Computed values

Crystal & Space group & Case & Functional & Remark & Result \\
\hline
Sc6Ge2PTe3 & C2/m & neutral scandium vacancy defect (site 1 of 2), 36 atoms per supercell & HSE12s & - & near-Fermi-level density of states (DOS, window half-width ≈ 0.4 eV) 0.164 states/eV per atom \\
Hf2Zr2Ti3N7 & R3m & lead atom occupying a titanium lattice site (site 3 of 3), 11.1% Pb substitution & r2SCAN meta-GGA & - & near-Fermi-level density of states (DOS, window half-width ≈ 0.4 eV) 0.340 states/eV per atom \\
Na2MnTiS4 & P2/m & copper atom occupying a manganese lattice site, 1 of 4 replaced & r2SCAN meta-GGA & - & near-Fermi-level density of states (DOS, window half-width ≈ 0.4 eV) 0.242 states/eV per atom; spin polarisation in the vicinity of the Fermi level 23.74 %; total magnetization of the cell 3.864 Bohr magnetons; maximum local spin moment 4.267 Bohr magnetons \\
Ba2Au3Sn4As & P-4m2 & - & r2SCAN meta-GGA & - & near-Fermi-level density of states (DOS, window half-width ≈ 0.4 eV) 0.377 states/eV per atom \\
ScPd5Ge2 & Immm & - & optB88-vdW & - & near-Fermi-level density of states (DOS, window half-width ≈ 0.4 eV) 0.463 states/eV per atom \\
Y2BiO2 & I4/mmm & Re substituting for Y, 1 in 10 & WC & - & near-Fermi-level density of states (DOS, window half-width ≈ 0.4 eV) 0.263 states/eV per atom; spin polarisation in the vicinity of the Fermi level -13.62 %; total magnetization of the cell 0.787 Bohr magnetons; maximum local spin moment 0.626 Bohr magnetons \\
Nb2VAu & P4/mmm & - & MS-PBEl & - & near-Fermi-level density of states (DOS, window half-width ≈ 0.4 eV) 0.946 states/eV per atom \\
HfZrCTe & P6_3mc & iodine atom occupying a tellurium lattice site, 1 of 8 replaced & BEEF-vdW & - & near-Fermi-level density of states (DOS, window half-width ≈ 0.4 eV) 0.299 states/eV per atom \\
Ni4AgAl5 & P4/mmm & neutral nickel-on-silver antisite defect, 40 atoms per supercell & HSE06 hybrid DFT & - & near-Fermi-level density of states (DOS, window half-width ≈ 0.4 eV) 0.259 states/eV per atom \\
CaZnSn & F-43m & neutral calcium-on-tin antisite defect, 24 atoms per supercell & mTASK & - & near-Fermi-level density of states (DOS, window half-width ≈ 0.4 eV) 0.248 states/eV per atom \\
tetragonal dichromium boride & - & chlorine atom occupying a boron lattice site, 12.5% Cl substitution & r²SCAN-L & - & near-Fermi-level density of states (DOS, window half-width ≈ 0.4 eV) 0.877 states/eV per atom \\
CuAl3 & R-3m & mercury atom occupying an aluminum lattice site (site 1 of 4), 1 of 24 replaced & DFT (PBEsol) & - & near-Fermi-level density of states (DOS, window half-width ≈ 0.4 eV) 0.373 states/eV per atom \\
Ba3ScTa2O9 & P-3m1 & - & vdW-DF2 & - & near-Fermi-level density of states (DOS, window half-width ≈ 0.4 eV) 0.218 states/eV per atom \\
InAlBSb3 & Imm2 & - & HISS & - & near-Fermi-level density of states (DOS, window half-width ≈ 0.4 eV) 0.013 states/eV per atom \\
Pt6Cu5Al & Cmmm & - & r2SCAN meta-GGA & - & near-Fermi-level density of states (DOS, window half-width ≈ 0.4 eV) 0.567 states/eV per atom \\
C15 TiCo2 & Fd-3m & tantalum atom occupying a cobalt lattice site, 1 of 16 replaced & N12 & - & near-Fermi-level density of states (DOS, window half-width ≈ 0.4 eV) 1.423 states/eV per atom \\
orthorhombic CaVO3 & - & (100) face, 10.6 Å thick layer & r2SCAN meta-GGA & - & near-Fermi-level density of states (DOS, window half-width ≈ 0.4 eV) 0.199 states/eV per atom; spin polarisation in the vicinity of the Fermi level 95.47 %; maximum local spin moment 1.244 Bohr magnetons \\
YCu6Ge2 & P4/mmm & neutral boron interstitial, 36 atoms per supercell & rMS-RPBEl & - & near-Fermi-level density of states (DOS, window half-width ≈ 0.4 eV) 0.319 states/eV per atom \\
YPt2Zn & P4/mmm & neutral zinc vacancy defect, 32 atoms per supercell & HISS & - & near-Fermi-level density of states (DOS, window half-width ≈ 0.4 eV) 0.176 states/eV per atom \\
Al & P31m & - & HSE06 hybrid DFT & doubtful & near-Fermi-level density of states (DOS, window half-width ≈ 0.4 eV) 0.405 states/eV per atom \\
Sr2In2Al & C2/m & neutral hydrogen interstitial, 30 atoms per supercell & SOGGA11 & - & near-Fermi-level density of states (DOS, window half-width ≈ 0.4 eV) 0.483 states/eV per atom \\
Ti2Ir & I4/mmm & neutral titanium vacancy defect, 27 atoms per supercell & DFT (PBEsol) & - & near-Fermi-level density of states (DOS, window half-width ≈ 0.4 eV) 0.819 states/eV per atom \\
Ba2Sr3Al5Sn & P-6m2 & gallium atom occupying an aluminum lattice site (3-fold site), 1 of 20 replaced & BEEF-vdW & doubtful & near-Fermi-level density of states (DOS, window half-width ≈ 0.4 eV) 0.394 states/eV per atom \\
D019 WIr3 & - & antimony atom occupying a tungsten lattice site, 16.7% Sb substitution & r²SCAN+SOC & - & near-Fermi-level density of states (DOS, window half-width ≈ 0.4 eV) 0.539 states/eV per atom \\